{"formula": "alpha-PbO2-type MgF2", "xc": "revPBE+D3", "compression modulus [GPa]": 88, "measured": "bulk modulus = 69 GPa (α-PbO2 type)"}
{"formula": "Zn4TeSe3", "sg": "P-43m", "xc": "Stillinger-Weber (force field)", "compression modulus [GPa]": 72}
{"formula": "Ga2AsSb", "sg": "P3m1", "xc": "PBEsol", "compression modulus [GPa]": 58}
{"formula": "NbTaN2", "sg": "Imm2", "xc": "PET-OMAD-S (machine-learned potential)", "compression modulus [GPa]": 304}
{"formula": "Zr3Ge3N8", "sg": "C2", "xc": "SevenNet-l3i5 (machine-learned potential)", "compression modulus [GPa]": 144}
{"formula": "CaBa3Cl8", "sg": "Pm-3m", "xc": "PET-MAD-S 1.6+D3(BJ) (machine-learned potential)", "compression modulus [GPa]": 37}
{"formula": "wurtzite InSb", "xc": "PW91", "compression modulus [GPa]": 37, "measured": "InSb (zincblende, F-43m): bulk modulus = 47 GPa"}
{"formula": "Ni5Hg4Ga", "sg": "P4/m", "xc": "PET-OMat-S (machine-learned potential)", "compression modulus [GPa]": 118}
{"formula": "Al3Ag3Ni", "sg": "Cm", "xc": "PET-OMat-S (machine-learned potential)", "compression modulus [GPa]": 101}
{"formula": "R8 Ge", "sg": "R-3", "xc": "PET-MAD-S 1.6 (machine-learned potential)", "compression modulus [GPa]": 59, "measured": "Ge (Fd-3m): bulk modulus = 76 GPa (isotropic aggregate from single-crystal elastic data)"}
{"formula": "InAgLa6", "sg": "P-6m2", "xc": "PBEsol", "compression modulus [GPa]": 42}
{"formula": "GeSi6C7", "sg": "R3m", "xc": "PET-OMat-S (machine-learned potential)", "compression modulus [GPa]": 202}
{"formula": "Al2PAs", "sg": "R3m", "xc": "PET-OMat-S (machine-learned potential)", "compression modulus [GPa]": 74}
{"formula": "Mo3Ta2HfC6", "sg": "Pm", "xc": "PET-OMat-S (machine-learned potential)", "compression modulus [GPa]": 293}
{"formula": "HfSi5N8", "sg": "R-3m", "xc": "MACE-MPA-0+D3(BJ) (machine-learned potential)", "compression modulus [GPa]": 284}
{"formula": "Mo2WN3", "sg": "P-6m2", "xc": "PET-MAD-S 1.6 (machine-learned potential)", "compression modulus [GPa]": 306}
{"formula": "HfNbCN", "sg": "P4/mmm", "xc": "SevenNet-l3i5 (machine-learned potential)", "compression modulus [GPa]": 286}
{"formula": "MnFe3", "sg": "Cmmm", "xc": "SevenNet-0 (machine-learned potential)", "compression modulus [GPa]": 212}
{"formula": "Ru2CaSrO6", "sg": "Amm2", "xc": "MACE-MPA-0 (machine-learned potential)", "compression modulus [GPa]": 151}
{"formula": "cubic diamond (C)", "xc": "LDA", "compression modulus [GPa]": 463, "measured": "bulk modulus = 440 GPa (diamond)"}
{"formula": "TiCo6Si2Ge4", "sg": "P-6m2", "xc": "MACE-MPA-0 (machine-learned potential)", "compression modulus [GPa]": 190}
{"formula": "Rb2PtSi2", "sg": "P-3m1", "xc": "PBE", "compression modulus [GPa]": 21}
{"formula": "rock-salt AlAs", "sg": "Fm-3m", "xc": "PBE", "compression modulus [GPa]": 82, "measured": "AlAs (zincblende, F-43m): bulk modulus = 77 GPa"}
{"formula": "Sb2S3", "sg": "R-3m", "xc": "PET-OMAD-S+D3(BJ) (machine-learned potential)", "compression modulus [GPa]": 47, "measured": "Sb2S3 (Pnma): bulk modulus = 26.9 GPa"}
{"formula": "KO3Cl phase II", "xc": "r2SCAN", "compression modulus [GPa]": 19}
{"formula": "GaIn3Se4", "sg": "Pm", "xc": "PBE+D3(BJ)", "compression modulus [GPa]": 28}
{"formula": "Bi2Sn2Li3", "sg": "C2/m", "xc": "PET-MAD-S 1.6 (machine-learned potential)", "compression modulus [GPa]": 10}
{"formula": "Zr2CaSrO6", "sg": "Pmm2", "xc": "MACE-MPA-0 (machine-learned potential)", "compression modulus [GPa]": 120}
{"formula": "SnPbMg2Li4", "sg": "R-3m", "xc": "SevenNet-l3i5 (machine-learned potential)", "compression modulus [GPa]": 35}
{"formula": "SnPbSr2O6", "sg": "P4/mmm", "xc": "MACE-MPA-0 (machine-learned potential)", "compression modulus [GPa]": 127}
{"formula": "Ag6GeMoS8", "sg": "Pm", "xc": "PET-OMat-S (machine-learned potential)", "compression modulus [GPa]": 47}
{"formula": "W", "sg": "Im-3m", "xc": "GFN1-xTB (tight binding)", "compression modulus [GPa]": 284, "measured": "bulk modulus = 307 GPa"}